With PBEsol ΔSCF on r2SCAN geometries, we obtain for an Ag interstitial defect (Ag_i) in alpha-quartz SiO2 (charge +1, atom: Si with 4 O at 1.59 to 1.65 Å, 2.9 Å from the defect) (remark: such values missed their lab check; the frozen core may make Si's shifts 10 to 20% too large) a Si 2p core-level shift relative to the perfect crystal of 1.17 eV.

With r2SCAN+rVV10, we obtain for a surface Si atom (bonded to 3 Si, and to N of the adsorbate; 0.2 Å below the adsorbate-free surface's top heavy atom) beside the adsorbed product of the step SiMe3(NMe2) → SiMe3* + NMe2* on clean Si(100)-p(2×2) surface with asymmetric dimers (coverage 0.85 per nm²) (remark: the product may have lower forms) a shortest Si–Si bond length of 2.36 Å, a longest Si-Si bond distance of 2.44 Å and a distance from surface Si to the bonded N atom of the adsorbate of 1.73 Å.

With rev-vdW-DF2, we obtain for cyclic CH2CH2CH2CHCH adsorbed on the Ru(0001) surface (remark: this method missed its lab check on binding energies) a Gibbs adsorption energy within the harmonic approximation at 200 °C and 10 Pa of -0.25 eV, a Gibbs adsorption energy within the harmonic approximation at 300 °C and 10 Pa of 0.03 eV and a Gibbs adsorption energy within the harmonic approximation at 400 °C and 10 Pa of 0.30 eV.

Calculations on a Zn atom (with a share of the trapped electrons; neighbours O at 1.88 and 2.10 Å; nearest metal Ga at 2.50 Å; 1.52 Å from the defect) at an O vacancy (charge 0; the missing O was bonded to 2 In, 1 Ga and 1 Zn; nearest metals Zn at 1.5 Å, Ga at 1.6 Å, In at 2.3 Å, In at 2.6 Å and Zn at 3.8 Å) in low-density non-crystalline InGaZnO4 (mass density 5.53 g/cm³) with HSE06 on r2SCAN geometries (remark: such values missed their lab check; a learned potential made the glass) yield a ⁶⁷Zn quadrupolar coupling constant C_Q of -45.7 MHz and an EFG asymmetry parameter η of 0.83.

With vdW-DF2, we obtain for SiCl2 adsorbed on Ir(111), with a quarter layer of O in fcc hollows (2×2) (coverage 0.98 per nm², intact) (remark: a bond of the surface opens) a length of the shortest adsorbate-to-surface Si-O bond of 1.63 Å.

Calculations on an O atom (in C9H24HfN3O3; bonded to 2 O, and to Hf of the surface) of the adsorbed product of the step O-Hf(NEtMe)3* + O3 → O-Hf(NEtMe)2(NMeCHMe-OOOH)* (earlier: Hf(NEtMe)4 binds at O-H and loses NEtMe as HNEtMe) on hydroxylated monoclinic HfO2(-111), with 2.3 terminal OH and 2.3 bridging OH per nm² (coverage 0.76 per nm²) with HSE06 ΔSCF on r2SCAN+rVV10 geometries (remark: not checked against measurements; the product may have lower forms; less sure, as electrons probably drifted into a level that the hole pulls down) yield a core-level O 1s binding-energy shift (relative to O bonded to 2 O in gaseous O3) of -6.84 eV.

With r2SCAN on r2SCAN+rVV10 geometries, we obtain for an O atom (bonded to C, and to Al of the surface) of intact adsorbed HCHO on amorphous Al2O3 with 7.2 OH per nm² (coverage 0.90 per nm²) (remark: one small patch, and a learned potential made the glass; the surface is metastable, as it has a lower form; at best metastable, as a reacted form is lower; less sure, as electrons probably drifted into a level that the hole pulls down) a Bader charge on core-ionised O, counting the hole's positive charge of -0.72 e and a gain in QTAIM electron population of the adsorbate due to the core hole (exaggerates the charge transfer) of 0.47.

Calculations on the reaction N-H* + Ru(EtCp)2 → N-Ru(EtCp)* + EtCpH (Ru(EtCp)2 = bis(ethylcyclopentadienyl)ruthenium) at a full inhibitor layer of CF3COOH (bound by CF3COOH + NH2* → C2O2F3* + NH3; 3.4 per nm²) on amorphous Si3N4 with 4.3 NH2 and 4.3 NH per nm² (1.16 nm² cell) with ωB97M-V//r2SCAN+rVV10 (remark: not checked against measurements; its edge-sharing tetrahedra may be unusually reactive; one patch of a glass that a learned potential made; the slab has a lower form) yield a transition-state energy relative to the separated reactants of 3.50 eV, an activation energy Ea referenced to the adsorbed state of 4.33 eV, an ETS(inhibited) − ETS(uninhibited), each at its best site of 1.51 eV, a reaction energy to the adsorbed products, relative to the separated reactants of 2.20 eV and a ΔEr for non-interacting reactants going to non-interacting products of 2.96 eV.

Calculations on the reaction MoCl5 → MoCl4* + Cl* at a full inhibitor layer of iodoethane (bound by EtI → C2H4* + I* + ½ H2; 2.7 per nm²), less one molecule per cell, on clean tungsten (110) surface (1.48 nm² cell) with optB88-vdW//r2SCAN+rVV10 (remark: not checked against measurements; an unconfirmed saddle; the inhibitors move aside, over an unknown barrier; the reference layer relaxed to a lower form) yield a transition-state energy relative to the separated reactants of -5.16 eV, an activation energy Ea referenced to the adsorbed state of 0.27 eV and an ETS(inhibited) − ETS(uninhibited), each at its best site of 0.84 eV.